First-principles data

WC run on Ag2In [No. 63], (001) biaxial strain, ε∥ = +1.5%, ε⊥ = 0 finished: D(E) averaged from about 0.2 eV below to about 0.2 eV above EF = 0.275 states/eV per atom
HSE06 run on antiperovskite InLu3N finished: D(E) averaged from about 0.2 eV below to about 0.2 eV above EF = 0.335 states/eV per atom
r²SCAN+rVV10 run on Sc4PdNi2Cu [R-3m], +1% biaxial strain in the (10-10) plane finished: D(E) averaged from about 0.2 eV below to about 0.2 eV above EF = 0.617 states/eV per atom, strain energy Es = 1.937 meV atom⁻¹, mean in-plane stress σ∥ (positive = tensile) = 1.806 GPa
LDA run on AlAsC2Nb4 [No. 187] finished: D(E) averaged from about 0.2 eV below to about 0.2 eV above EF = 0.379 states/eV per atom
r²SCAN run on MgLa4Ga [P4/mmm] (remark: doubtful) finished: D(E) averaged from about 0.2 eV below to about 0.2 eV above EF = 1.307 states/eV per atom
r²SCAN run on Ag3Pd [No. 139] finished: D(E) averaged from about 0.2 eV below to about 0.2 eV above EF = 0.262 states/eV per atom, average Fermi velocity = 11.07 10⁵ m/s, Drude ħω_p (rms average over x, y and z) = 7.443 eV, in-plane Drude plasma frequency = 7.291 eV, Drude plasma energy ħω_p along the c axis = 7.738 eV, orientation-averaged ρλ product = 10.50 10⁻¹⁶ Ω m²
LDA run on Zr2VC3 [Immm], on the lattice of Zr2TiC3 finished: D(E) averaged from about 0.2 eV below to about 0.2 eV above EF = 0.402 states/eV per atom
PBEsol run on NbTi [No. 227] finished: D(E) averaged from about 0.2 eV below to about 0.2 eV above EF = 1.938 states/eV per atom, average Fermi velocity = 3.378 10⁵ m/s
r²SCAN run on Mg2Pd [No. 139], constrained to the Ti2Pd lattice finished: D(E) averaged from about 0.2 eV below to about 0.2 eV above EF = 0.317 states/eV per atom, average Fermi velocity = 8.871 10⁵ m/s, Drude ħω_p (rms average over x, y and z) = 7.257 eV, in-plane Drude plasma frequency = 7.606 eV, Drude plasma energy ħω_p along the c axis = 6.505 eV, orientation-averaged ρλ product = 9.825 10⁻¹⁶ Ω m²
TM run on AgCu [No. 194], constrained to the SnCu lattice finished: D(E) averaged from about 0.2 eV below to about 0.2 eV above EF = 0.297 states/eV per atom, average Fermi velocity = 7.800 10⁵ m/s
r²SCAN+D3(BJ) run on Cu3IrPt2 [No. 123] finished: D(E) averaged from about 0.2 eV below to about 0.2 eV above EF = 1.132 states/eV per atom
SCAN run on Al2Cu2HfPd2Ti [No. 115] finished: D(E) averaged from about 0.2 eV below to about 0.2 eV above EF = 0.424 states/eV per atom
optB88-vdW run on HfZrSe2Te2 [P-3m1] finished: D(E) averaged from about 0.2 eV below to about 0.2 eV above EF = 0.266 states/eV per atom
TM run on CrTa5 [No. 12], -1% [001] uniaxial strain finished: D(E) averaged from about 0.2 eV below to about 0.2 eV above EF = 1.204 states/eV per atom
OFR2 run on AuNi7 [No. 225] finished: D(E) averaged from about 0.2 eV below to about 0.2 eV above EF = 1.530 states/eV per atom, near-EF spin polarization = -79.79 %, maximum local spin moment = 0.690 μ_B
SOGGA11 run on ordered GaP0.5Sb0.5 [No. 12] finished: D(E) averaged from about 0.2 eV below to about 0.2 eV above EF = 0.418 states/eV per atom, average Fermi velocity = 9.359 10⁵ m/s